DFT results

Formula  Method  Remark  Result
single Na atom adsorbed on the Cl-passivated Si(100)-2×1 surface with one Cl per dimer atom  r²SCAN+rVV10  this method missed its lab check on barriers; may depend on the cell and k-mesh  minimum activation energy for surface diffusion by hopping 0.632 eV
single W adatom on Cu(111) covered by one pseudomorphic Rh layer  RPBE  not checked against measurements; the added element's arrangement is assumed  minimum activation energy for surface diffusion by hopping 0.287 eV; E_a for exchange with a surface atom 0.893 eV
Zn_1 on Ru(10-10)  PBEsol  the same calculation in r2SCAN+rVV10 missed its lab check on barriers; the search for paths was incomplete  minimum activation energy for surface diffusion by hopping 0.287 eV
a single B adatom on bare CoSi2(111), ending in a Si-Co-Si trilayer  rev-vdW-DF2  the same calculation in r2SCAN+rVV10 missed its lab check on barriers; it lies within the top layers, so is no ordinary adatom  minimum activation energy for surface diffusion by hopping 1.084 eV
a single Fe adatom on bare TiC(100)  RPBE  the same calculation in r2SCAN+rVV10 missed its lab check on barriers  minimum activation energy for surface diffusion by hopping 0.250 eV
a single Ta adatom on Zn(0001)  RPBE  the same calculation in r2SCAN+rVV10 missed its lab check on barriers  minimum activation energy for surface diffusion by hopping 1.067 eV
isolated Pt adatom on Rh(111) under 1.5% biaxial compressive strain  RPBE  not checked against measurements  minimum activation energy for surface diffusion by hopping 0.175 eV
a single Pt adatom on monolayer MoS2 under 1.5% of biaxial tension  r²SCAN+rVV10  this method missed its lab check on barriers  minimum activation energy for surface diffusion by hopping 0.681 eV
single W adatom on Mo(110) with Ta in a quarter of its top layer  RPBE  not checked against measurements; the added element's arrangement is assumed  minimum activation energy for surface diffusion by hopping 1.265 eV
Ni_1 on Ta(100)  r²SCAN+rVV10  this method missed its lab check on barriers  minimum activation energy for surface diffusion by hopping 1.331 eV; E_a for exchange with a surface atom 1.843 eV
a single Pb adatom on Au(100)  PBEsol  the same calculation in r2SCAN+rVV10 missed its lab check on barriers  minimum activation energy for surface diffusion by hopping 0.633 eV; E_a for exchange with a surface atom 0.456 eV
isolated germanium adatom supported on monolayer hexagonal BN  r²SCAN+rVV10  this method missed its lab check on barriers  minimum activation energy for surface diffusion by hopping 0.342 eV
Hf_1 on Ir(111)  RPBE  the same calculation in r2SCAN+rVV10 missed its lab check on barriers  minimum activation energy for surface diffusion by hopping 0.429 eV
single phosphorus adatom supported on monolayer SnS2 in the 1T phase  rev-vdW-DF2  the same calculation in r2SCAN+rVV10 missed its lab check on barriers  minimum activation energy for surface diffusion by hopping 0.525 eV
Ti_1 on Fe(100)  r²SCAN+rVV10  this method missed its lab check on barriers; functionals disagree on its spin  minimum activation energy for surface diffusion by hopping 0.490 eV; E_a for exchange with a surface atom 1.053 eV
a single Os adatom on Ag(111)  RPBE  the same calculation in r2SCAN+rVV10 missed its lab check on barriers  minimum activation energy for surface diffusion by hopping 0.033 eV
isolated Ag adatom on Ti(0001) under 1.5% biaxial compressive strain  PBEsol  not checked against measurements; the program warned about an electronic state  minimum activation energy for surface diffusion by hopping 0.037 eV
V monomer on Pd(100)  r²SCAN+rVV10  this method missed its lab check on barriers; the adatom is metastable, as it's lower once it enters or rearranges the surface; the slab's magnetism may be an artefact  minimum activation energy for surface diffusion by hopping 1.076 eV; E_a for exchange with a surface atom 0.080 eV
Mg monomer on bare ZrN(100)  r²SCAN+rVV10  this method missed its lab check on barriers; the program warned about an electronic state  minimum activation energy for surface diffusion by hopping 0.503 eV
a single Ag adatom on monolayer WSe2 under 3% of biaxial tension  PBEsol  the same calculation in r2SCAN+rVV10 missed its lab check on barriers  minimum activation energy for surface diffusion by hopping 0.081 eV